Task: estimate the r²SCAN result for Cd6 S1 Te5 (P3m1).
Answer: cell parameter a 4.558 Å and c lattice constant 22.36 Å

Task: estimate the GGA-PBEsol result for Ag2Al (P-62m).
Answer: DOS within ~0.4 eV of EF 0.262 states/eV per atom

Q: What does r²SCAN give for hR24-WB3 (R-3m)?
A: The cell parameter a is 5.197 Å, the c lattice constant is 9.378 Å, the D_calc is 9.824 g/cm³, the nearest-neighbor distance averaged over all atoms is 1.870 Å and the minimum atomic pair distance r_min is 1.715 Å.

Q: What does r²SCAN give for Rh substituting for Ti in gamma-TiAl (P4/mmm) (25% Rh)?
A: The DOS within ~0.4 eV of EF is 0.727 states/eV per atom.

Task: estimate the HSE result for a (11-20)-oriented surface of CuAlSe2 (copper aluminum diselenide) (R3m) (5.9 Å thick film).
Answer: valence band maximum below the vacuum level 5.75 eV

Q: What does LDA give for a neutral indium antisite on the antimony site (site 1 of 2) in As1 In4 Sb3 (P-1) (32-atom cell, μi = μi(pure element)) (remark: doubtful: it includes the strain energy of another functional's geometry)?
A: The E_form is 0.04 eV.

Task: estimate the r2SCAN+rVV10 result for a neutral fluorine vacancy defect (2-fold site) in Cs1 F5 Pb2 (I4/mmm) (32-atom cell, μi = μi(pure element)).
Answer: E_form 5.37 eV

Q: What does HSE give for B9 Pb1 Ru8 (R3m) (pair in the far arrangement)?
A: The DOS within ~0.4 eV of EF is 0.218 states/eV per atom.

Task: estimate the rev-vdW-DF2 result for Cu2 S1 Te1 (P4mm).
Answer: E_f -0.13 eV per atom

Task: estimate the LDA result for a (110)-oriented surface of MgC2 (magnesium acetylide) (P42/mnm) (13.9 Å thick film).
Answer: electron affinity 4.38 eV

Task: estimate the HSE result for a (001)-oriented surface of Co2 Ni4 Pd3 (C2/m) (11.0 Å thick film).
Answer: DOS within ~0.2 eV of EF 0.261 states/eV per atom, electron spin polarization in an energy window around EF -24.27 % and largest local magnetic moment (spin contribution) 2.438 μ_B

Task: estimate the HSE result for Na substituting for Ca (11-fold site) in Ca2Pd3Sn2 (R3m) (12.5% Na).
Answer: DOS within ~0.4 eV of EF 0.419 states/eV per atom